DFT results

r2SCAN+rVV10 run on K4Sr2As2O (I4/mmm, No. 139) finished: density = 3.45 g/cm³, energy above competing phases = 52 meV/atom, cohesive energy = 3.01 eV/atom
r2SCAN+rVV10 run on LiUCl6 (R-3, No. 148) finished: density = 3.74 g/cm³, energy above competing phases = 8 meV/atom, cohesive energy = 3.97 eV/atom
r2SCAN run on SrPt2B2 (I4/mmm) finished: density = 10.25 g/cm³, cohesive energy = 5.53 eV/atom, states at Fermi level = 0.209 per eV per atom
r2SCAN+rVV10 run on Na3NdBi2 (P-3m1, No. 164) finished: density = 6.14 g/cm³, energy above competing phases = 57 meV/atom
r2SCAN run on SrAuP (P63/mmc, No. 194) finished: density = 7.52 g/cm³, states at Fermi level = 0.02 per eV per atom
r2SCAN+rVV10 run on bismuth(V) fluoride (I4/m, No. 87) finished: density = 5.99 g/cm³, energy above competing phases = -120 meV/atom, cohesive energy = 3.14 eV/atom; vs experimental value: density 5.4 g/cm³ (tetragonal)
r2SCAN run on VMoH4 (P4/mmm, No. 123), no spin finished: density = 6.31 g/cm³, cohesive energy = 3.35 eV/atom, states at Fermi level = 0.546 per eV per atom
r2SCAN run on BiSbO2S (Cmcm, No. 63) finished: density = 7.71 g/cm³, energy above competing phases = 51 meV/atom, cohesive energy = 3.72 eV/atom
r2SCAN+rVV10 run on Cs2GeBr4 (Cmcm, No. 63) finished: density = 4.07 g/cm³, energy above competing phases = 13 meV/atom, cohesive energy = 3.11 eV/atom
r2SCAN+rVV10 run on Cs2GeI4 (Fmm2) finished: density = 4.35 g/cm³, cohesive energy = 2.80 eV/atom
r2SCAN+rVV10 run on Zr2TiSb3 (R-3m) finished: density = 6.92 g/cm³, energy above competing phases = 41 meV/atom, cohesive energy = 4.93 eV/atom, states at Fermi level = 0.71 per eV per atom
r2SCAN run on Na3HO (R3c, No. 161) finished: density = 1.82 g/cm³, energy above competing phases = 48 meV/atom, cohesive energy = 2.57 eV/atom